DFT results

NbV2B4 (Immm), (011) surface, ending in B over B and V by r2SCAN → workfunction 4.70 eV
Sr2As (strontium arsenide) (No. 139), (0 0 1) slab, Sr termination above As by r2SCAN+rVV10 → workfunction 1.72 eV
Sc5Sb4Te (I4/m), (110) surface, ending in ScSb over ScSb and ScSb by r2SCAN+rVV10 → workfunction 4.17 eV
La2MgZn4Ga3 intermetallic (No. 115), (0 0 1) slab, half a layer of Zn termination above La by r2SCAN → workfunction 3.69 eV
ZrFe4Al8 intermetallic (No. 139), (1 0 1) slab, Al termination above ZrFe2Al2 by r2SCAN → workfunction 4.23 eV
DyNiSb2 (dysprosium nickel antimonide) (No. 129), (1 0 0) slab, DyNiSb2 termination above DyNiSb2 by r2SCAN → workfunction 4.15 eV
Sr3MgIrO6 (strontium magnesium iridium oxide) (No. 167), (10-11) slab, Sr termination above O by r2SCAN → workfunction 3.01 eV
Ti9O2N4 (No. 165), (11-23) slab, half a layer of O2N4 termination above 9 Ti by r2SCAN → workfunction 3.95 eV
V2CAs (P63/mmc), (0001) surface, ending in V over C by r2SCAN → workfunction 4.54 eV
In5Bi2Te (indium bismuth telluride) (No. 8), (0 1 0) slab, In0.5Bi0.5 (out of In2Bi2) termination above In3Te by r2SCAN+rVV10 → workfunction 3.94 eV
Er5Au2Bi (I4/mcm), (001) surface, ending in Bi over 2 Er by r2SCAN → workfunction 4.40 eV
CaPb3 intermetallic (No. 221), (1 1 0) slab, half a layer of Pb termination above CaPb by r2SCAN → workfunction 3.61 eV
Sc4As3Se (No. 65), (2 0 1) slab, Sc4As3Se termination above Sc4As3Se by r2SCAN → workfunction 3.66 eV
dihafnium sulfide (No. 164), (0001) slab, half a layer of S termination above Hf by r2SCAN → workfunction 4.88 eV
YMn2Ge2 (yttrium manganese germanide) (No. 139), (0 0 1) slab, half a layer of Y termination above Ge and 2 Mn by r2SCAN → workfunction 3.13 eV
SrIn4 (I4/mmm), (001) surface, ending in In over 2 In by r2SCAN → workfunction 4.25 eV
CuPdOSe (No. 129), (2 1 1) slab, 2 Se termination above PdO by r2SCAN → workfunction 4.95 eV
FeCo3 (P4/mmm), (001) surface, ending in Co over Co and Co by r2SCAN → workfunction 3.94 eV
Ba4YPt3O12 (barium yttrium platinum oxide) (No. 12), (1 0 0) slab, BaO termination above 2 O by r2SCAN → workfunction 4.43 eV
Heusler Co2VSn, (1 0 0) slab, VSn termination above 2 Co by r2SCAN → workfunction 4.24 eV
TaNbSi2As2 (P4mm), (100) surface, ending in NbSiAs over TaSiAs by r2SCAN → workfunction 4.43 eV
ZrFe2Si2 (I4/mmm), (001) surface, ending in Zr over Si by r2SCAN → workfunction 2.76 eV
Cu2ZnSnSe3S (No. 1), (1 -1 0) slab, CuSe termination above ZnSe by r2SCAN → workfunction 5.53 eV
Nb6MnRh (Pm-3), (110) surface, ending in 2 Nb over 2 Nb and MnRh by r2SCAN → workfunction 4.02 eV